Simulation summary

Calculations on GeHf2SeTe (space group R3m) with phonons alone in r²SCAN, at 300 K yield a r2SCAN electron mean free path at room temperature of 12.0 nm. Calculations on defect chalcopyrite HgGa2Se4 (space group I-4) with an optimally tuned hybrid (PBE-based, with a spin-orbit correction) yield a computed difference between the minimum direct gap and the fundamental gap with the optimally tuned hybrid functional of 0.00 eV. With r²SCAN+rVV10, from the optical spectrum, we obtain for Sr2InN (space group Cmcm) a plasma frequency of the Drude term of 2.53 eV. With r²SCAN+rVV10, we obtain for BClTi (space group P-3m1) a formation enthalpy of -1.49 eV per atom. With r²SCAN, we obtain for HfNiSi3 (space group Cmmm) an electron group velocity at the Fermi surface of 6.24 10⁵ m/s. Calculations on Hg3IrTm4 (space group P4/mmm) with r²SCAN yield an average volume per atom of 22.7 Å³/atom. With time-dependent r²SCAN, we obtain for LiMoRh6 (space group P-6m2) a position of the main maximum of −Im(1/ε) in TD-DFT of 29.1 eV. With r²SCAN, we obtain for Ge3Ni2Y3 (space group Cmcm) a transport spin polarisation Pt (negative for minority spin) of 0.0 %, a minimum plasma energy ħω_p over all directions of 2.12 eV, a maximum directional plasma frequency ωp,max of 3.24 eV, a ρλ product of 30.1 10⁻¹⁶ Ω m², a resistivity–mean free path product along the most favorable axis of 21.9 10⁻¹⁶ Ω m² and a ρ0λ along the worst transport axis of 44.3 10⁻¹⁶ Ω m². Calculations on MoNaO6V (space group P2_1/m) with r²SCAN yield an ε(0) of 13.4. Calculations on Cu2HgS3 (space group Imm2) with r²SCAN, for the best-conducting or the mean polarisation yield a lowest plasmon energy (best-conducting or mean polarization) of 2.20 eV. With r²SCAN+rVV10, we obtain for AsGa3InP3 (space group Cm) an average volume per atom of 21.9 Å³/atom. Calculations on phenakite (Be2O4Si) with r²SCAN+rVV10 yield a net spin moment of 0.00 μ_B/atom. With r²SCAN, we obtain for AuCsH2O2 (space group C2) a density of 5.70 g/cm³ and an energy of cohesion of 3.42 eV per atom. Calculations on BrF3RbSb (space group P-1) with r²SCAN, with polar phonons by Feynman's polaron yield an electron large-polaron effective mass of 4.393 m_0. Calculations on GaNNb3 (space group Cmcm) with r²SCAN yield a density of 8.29 g/cm³, an energy relative to competing phases of 8 meV atom⁻¹, an energy of cohesion of 6.19 eV per atom and a density of states at the Fermi level of 0.45 per eV per atom. With r²SCAN, we obtain for TaN (space group P-62m) a ρph(300 K) along the most conductive axis of 11.36 μΩ cm. Calculations on F6Li2Si (space group P-3m1) with r²SCAN yield an electronic dielectric constant of 1.62, a wavenumber of the lowest optical phonon at the Γ point of -60 cm⁻¹ and a max. Gamma-point phonon frequency (incl. LO/TO splitting) of 849 cm⁻¹. Calculations on Br5GaH2 (space group P1) with r²SCAN+D4 yield an average volume per atom of 27.8 Å³/atom. Calculations on AuBa2 (space group R-3m) with PBEsol yield an ω_log of 5.3 meV and an electron–phonon coupling constant times mean square phonon energy of 15 meV². Experiment gives AsRhS (phase not stated) a band gap of 1.2 eV. With r²SCAN+rVV10, we obtain for AsRhS (space group Pca2_1) a computed E_gap of 1.39 eV. Calculations on YSc2SbTe2 (space group P63/mmc) with r²SCAN, for the best-conducting or the mean polarisation yield a lowest plasmon energy (best-conducting or mean polarization) of 16.15 eV. In experiments on Ga2O3 (C2/m), the formation enthalpy is -1079 kJ/mol. With r²SCAN+rVV10, we obtain for alpha-Ga2O3 a formation enthalpy of -2.14 eV per atom. With PBEsol, we obtain for Ge2O9Sr2Te (space group I222) a maximum longitudinal piezoelectric constant e33 of 0.62 C m⁻², a maximum longitudinal piezoelectric strain coefficient of 6.9 pC/N, a largest g33 over all crystal orientations of 63.3 mV m/N, a max. piezoelectric shear coefficient d_shear of 17.4 pC/N, a hydrostatic piezoelectric charge coefficient of 0.0 pC/N and a max. k_t² of 2.6 %. With r²SCAN, we obtain for BaCd (space group Pm-3m) an ω_log (r2SCAN) of 6.5 meV, a λL (clean limit, r2SCAN) of 52 nm, a clean-limit coherence length (r2SCAN) of 1992 nm and an electron–phonon coupling constant times mean square phonon energy of 25 meV².